Computed values

DFT-r2SCAN run on Mg4Ga3B6 (Pmmm), (001) surface finished: specific surface energy = 0.7 J m⁻²
DFT-r2SCAN run on La4NiC (Cmcm), (010) surface, no spin finished: specific surface energy = 0.4 J m⁻²
DFT-r2SCAN run on Pd₈P (Cmmm), (100) slab finished: specific surface energy = 1.6 J m⁻²
DFT-PBE run on PtY (Pm-3m), (110) slab finished: specific surface energy = 1.0 J m⁻²
r²SCAN+rVV10 run on PbS₂ (I4/mcm), (112) slab finished: specific surface energy = 0.4 J m⁻²
r²SCAN+rVV10 run on NiTh₂C₂ (I4/mmm), (110) slab, spin polarisation off finished: specific surface energy = 1.4 J m⁻²
DFT-PBE run on BaCaRh4 (F-43m), (100) surface, another cut finished: specific surface energy = 1.2 J m⁻²
r²SCAN+rVV10 run on AlMg₂TeI₅ (Cm), (131) slab finished: specific surface energy = 0.2 J m⁻²